Calculated properties

According to DFT-r2SCAN, LiP3H2 (Cc) has a volumetric mass density of 1.66 g/cc, a formation energy with respect to competing phases of 33 meV atom⁻¹ and a cohesion energy of 2.96 eV/atom. As measured, W2C (P-3m1) has a density of 17.2 g/cm³ (Mo2C type, pycnometer). As measured, W2C (hexagonal) has a cohesive energy of 8.44 eV per atom (atomization energy from thermochemical data at 298 K). According to DFT-r2SCAN, anti-CdI2-type ditungsten carbide has a volumetric mass density of 16.82 g/cc, a formation energy with respect to competing phases of 184 meV atom⁻¹, a cohesion energy of 7.78 eV/atom and a D(E_F) of 0.45 per eV per atom. At the r2SCAN+rVV10 level, Cd4PS2Cl (I-4) shows a volumetric mass density of 4.61 g/cc, a formation energy with respect to competing phases of 38 meV atom⁻¹ and a cohesion energy of 2.71 eV/atom. According to r2SCAN+rVV10, Hg3Cd2Be5Te10 (I-42d) has a volumetric mass density of 6.43 g/cc, a formation energy with respect to competing phases of 15 meV atom⁻¹ and a cohesion energy of 2.84 eV/atom. According to DFT-r2SCAN, TaAlB4 (P6/mmm) has a volumetric mass density of 7.87 g/cc, a formation energy with respect to competing phases of 48 meV atom⁻¹ and a D(E_F) of 0.12 per eV per atom. At the DFT-r2SCAN level, Ti2GeSi3 (C2221) shows a volumetric mass density of 4.84 g/cc, a formation energy with respect to competing phases of 65 meV atom⁻¹, a cohesion energy of 5.02 eV/atom and a D(E_F) of 0.36 per eV per atom. According to DFT-r2SCAN, η8-Cu5Sn4 has a volumetric mass density of 8.38 g/cc, a formation energy with respect to competing phases of 23 meV atom⁻¹, a cohesion energy of 3.59 eV/atom and a D(E_F) of 0.32 per eV per atom. At the DFT-r2SCAN level, SnMoO4 (P213) shows a volumetric mass density of 4.70 g/cc, a formation energy with respect to competing phases of 98 meV atom⁻¹ and a cohesion energy of 5.27 eV/atom. According to DFT-r2SCAN, ZrPtIn (P-62c) has a volumetric mass density of 11.38 g/cc, a formation energy with respect to competing phases of -28 meV atom⁻¹, a cohesion energy of 5.52 eV/atom and a D(E_F) of 0.35 per eV per atom. At the r2SCAN+rVV10 level, RaSn12Te13 (P1) shows a volumetric mass density of 6.38 g/cc, a formation energy with respect to competing phases of 26 meV atom⁻¹ and a cohesion energy of 3.30 eV/atom. At the r2SCAN+U+rVV10 level, Ni2SnRe2TeO14 (P3) shows a volumetric mass density of 6.00 g/cc and a formation energy with respect to competing phases of 53 meV atom⁻¹. According to r2SCAN+rVV10, NiAuBe (P4mm) has a volumetric mass density of 12.57 g/cc, a cohesion energy of 4.39 eV/atom and a D(E_F) of 0.441 per eV per atom. In the lab, Ti(HPO4)2·H2O (P21/c) shows a density of 2.61 g/cm³ (α). At the r2SCAN+rVV10 level, Ti(HPO4)2·H2O (P2_1/c) shows a volumetric mass density of 2.72 g/cc, a formation energy with respect to competing phases of -15 meV atom⁻¹ and a cohesion energy of 5.06 eV/atom. Experimentally, NbC (NaCl type, Fm-3m) has a cohesive energy of 8.31 eV per atom. Experimentally, NbC (cubic, Fm-3m) has a density of 7.82 g/cm³ (theoretical (fully dense)). According to DFT-r2SCAN, niobium carbide (NbC) (P4/mmm) has a volumetric mass density of 7.53 g/cc, a formation energy with respect to competing phases of 291 meV atom⁻¹, a cohesion energy of 7.36 eV/atom and a D(E_F) of 0.42 per eV per atom. At the DFT-r2SCAN level, Cs2PtI6 (Fm-3m) shows a volumetric mass density of 5.25 g/cc, a formation energy with respect to competing phases of -77 meV atom⁻¹ and a cohesion energy of 2.59 eV/atom. According to DFT-r2SCAN, NiIr2Ga2Ge2 (P4/mmm) has a volumetric mass density of 11.88 g/cc, a cohesion energy of 4.82 eV/atom and a D(E_F) of 0.509 per eV per atom. At the DFT-r2SCAN level, AgUVO6 (P2_1/c) shows a volumetric mass density of 6.23 g/cc, a formation energy with respect to competing phases of -1 meV atom⁻¹ and a cohesion energy of 5.82 eV/atom. According to r2SCAN+rVV10, MgHgTe2 (P3m1) has a volumetric mass density of 5.85 g/cc, a formation energy with respect to competing phases of 15 meV atom⁻¹ and a cohesion energy of 2.47 eV/atom. According to DFT-r2SCAN, Ga2GeS (P-4m2) has a volumetric mass density of 4.56 g/cc, a formation energy with respect to competing phases of 41 meV atom⁻¹ and a cohesion energy of 3.46 eV/atom. When Ca3(PO4)2 (P21/c) is measured, the density is 2.86 g/cm³ (α). When Ca3(PO4)2 (phase not stated) is measured, the cohesive energy is 7278 kJ/mol (298 K, enthalpy of atomisation at 298.15 K). At the DFT-r2SCAN level, tricalcium phosphate (Ca3(PO4)2) (P2_1/c) shows a volumetric mass density of 2.72 g/cc, a formation energy with respect to competing phases of 28 meV atom⁻¹ and a cohesion energy of 5.86 eV/atom. At the DFT-r2SCAN level, Na2Ru2O7 (Ima2) shows a volumetric mass density of 4.59 g/cc, a formation energy with respect to competing phases of 182 meV atom⁻¹, a cohesion energy of 4.25 eV/atom and a D(E_F) of 0.27 per eV per atom. At the DFT-r2SCAN level, Cu2Al3 (P-3m1) shows a volumetric mass density of 4.75 g/cc, a formation energy with respect to competing phases of 29 meV atom⁻¹, a cohesion energy of 3.91 eV/atom and a D(E_F) of 0.19 per eV per atom. As measured, In2Se (phase not stated) has a density of 6.17 g/cm³. At the r2SCAN+D4 level, indium(I) selenide (In2Se) (P-3m1) shows a volumetric mass density of 6.34 g/cc, a formation energy with respect to competing phases of 55 meV atom⁻¹ and a D(E_F) of 0.28 per eV per atom. At the DFT-r2SCAN level, Ti2TaZnC2 (P63/mmc) shows a volumetric mass density of 7.90 g/cc, a formation energy with respect to competing phases of 31 meV atom⁻¹, a cohesion energy of 6.40 eV/atom and a D(E_F) of 0.44 per eV per atom. At the DFT-r2SCAN level, AlZrF7 (P21/c) shows a volumetric mass density of 4.00 g/cc, a formation energy with respect to competing phases of 7 meV atom⁻¹ and a cohesion energy of 5.67 eV/atom. At the DFT-r2SCAN level, Y3Bi12IrO24 (R-3) shows a volumetric mass density of 8.27 g/cc and a cohesion energy of 4.52 eV/atom. At the r2SCAN+rVV10 level, AgScTe2 (P3m1) shows a volumetric mass density of 5.87 g/cc, a formation energy with respect to competing phases of 46 meV atom⁻¹ and a cohesion energy of 3.96 eV/atom. According to r2SCAN+D4, Pt3Ag2B (Cmcm) has a volumetric mass density of 15.58 g/cc, a formation energy with respect to competing phases of 58 meV atom⁻¹ and a D(E_F) of 0.31 per eV per atom. According to DFT-r2SCAN, HfTi3Sn8O16 (C222) has a volumetric mass density of 5.72 g/cc, a formation energy with respect to competing phases of 40 meV atom⁻¹ and a cohesion energy of 5.52 eV/atom. Experiment gives GeSeS (α) a density of 4 g/cm³. At the r2SCAN+D4 level, GeSeS (C2/c) shows a volumetric mass density of 3.88 g/cc and a formation energy with respect to competing phases of 5 meV atom⁻¹. In experiments on AgTaO3 (perovskite type), the density is 9.244 g/cm³ (X-ray cell volume). At the DFT-r2SCAN level, silver tantalate (AgTaO3) (R-3) shows a volumetric mass density of 8.23 g/cc, a formation energy with respect to competing phases of 23 meV atom⁻¹ and a cohesion energy of 6.08 eV/atom. At the r2SCAN+rVV10 level, MoCuIn26P26 (R3m) shows a volumetric mass density of 4.87 g/cc and a cohesion energy of 3.42 eV/atom.